Simulation summary

- zero-bias MIM junction of FE Hf0.5Zr0.5O2(001) (Pca2_1) with Mo(110) on both sides, 8 cation planes thick, ordered alloy, bcc Mo strained to fit the film, abrupt single-domain model, polarization counted from cubic fluorite, with Nb in place of all the outermost cations and 1/2 O added for each outermost cation at its top interface, polarized toward the top interface, at the interface that the polarization points away from: r²SCAN+rVV10 (remark: not checked against measurements) areal density of contacts from the film's Hf to the electrode's Mo 12.6 per nm², shortest length of contacts from the film's Hf to the electrode's Mo 2.94 Å, mean length of contacts from the film's Hf to the electrode's Mo 3.41 Å